## B19 TiPd (space group Pmma, #51)
LDA results
softest optical mode frequency at q = 0 (negative if unstable): 84.89 1/cm

## 3R-MoSSe (space group R3m), -1% biaxial strain in the (0001) plane
optB88-vdW results
softest optical mode frequency at q = 0 (negative if unstable): 199.1 1/cm

## CaSe<sub>2</sub> (space group I4/mmm, #139), [001] axis strained by +3%, remaining dimensions unchanged
PBEsol+D3 results
softest optical mode frequency at q = 0 (negative if unstable): 25.71 1/cm

## MAB phase Mo<sub>2</sub>AlB<sub>2</sub> (space group Cmmm, #65)
PBEsol results
softest optical mode frequency at q = 0 (negative if unstable): 214.0 1/cm

## Ni<sub>4</sub>In<sub>3</sub>Al<sub>3</sub> (space group P2/m, #10)
MACE-MPA-0 (machine-learned potential) results
softest optical mode frequency at q = 0 (negative if unstable): 57.65 1/cm

## PbGeAs<sub>2</sub> (space group R3m, #160)
PET-OMAD-S+D3(BJ) (machine-learned potential) results
softest optical mode frequency at q = 0 (negative if unstable): 18.80 1/cm

## InSe (space group R3m), +0.75% biaxial strain in the (0001) plane
PBE+D3(BJ) results
softest optical mode frequency at q = 0 (negative if unstable): 38.92 1/cm

## Ba2ZrPbO6 (space group P4/mmm)
SevenNet-0 (machine-learned potential) results
softest optical mode frequency at q = 0 (negative if unstable): -72.35 1/cm

## Li<sub>6</sub>HgO<sub>4</sub> (space group P4<sub>2</sub>/nmc, #137)
MACE-MPA-0 (machine-learned potential) results
softest optical mode frequency at q = 0 (negative if unstable): -68.02 1/cm

## GeSb<sub>2</sub>Se<sub>2</sub>Te<sub>2</sub> (space group I-4m2, #119)
PET-MAD-S 1.6 (machine-learned potential) results
softest optical mode frequency at q = 0 (negative if unstable): -120.4 1/cm

## TeMoO<sub>6</sub> (space group P4mm, #99), lattice fixed to that of WMoO<sub>6</sub>
r2SCAN results
softest optical mode frequency at q = 0 (negative if unstable): -121.1 1/cm

## Lu<sub>2</sub>Si<sub>2</sub>O<sub>7</sub> (space group Fd-3m, #227)
PBEsol results
softest optical mode frequency at q = 0 (negative if unstable): 43.42 1/cm
mean electronic dielectric constant ε<sub>∞</sub>: 4.119
static refractive index n(0) averaged over directions: 2.029
n<sub>e</sub> − n<sub>o</sub>: 0.000
experiment: Lu2Si2O7 (C2/m): refractive index = 1.74 (Ce-doped)

## Be<sub>3</sub>ZnO<sub>4</sub> (space group Amm2, #38)
MACE-MPA-0 (machine-learned potential) results
softest optical mode frequency at q = 0 (negative if unstable): 106.1 1/cm

## 1T-SnSe<sub>2</sub>, under 2 GPa pressure
PBE+D3(BJ) results
softest optical mode frequency at q = 0 (negative if unstable): 134.5 1/cm

## Y<sub>2</sub>BAlN<sub>4</sub> (space group Pmm2, #25)
PET-OMAD-S (machine-learned potential) results
softest optical mode frequency at q = 0 (negative if unstable): -465.7 1/cm

## TiW2NbO8 (space group Cmm2)
PET-OMat-S (machine-learned potential) results
remark: doubtful: it relaxed to a cell whose proportions differ from the given one's by over 8%
softest optical mode frequency at q = 0 (negative if unstable): -146.1 1/cm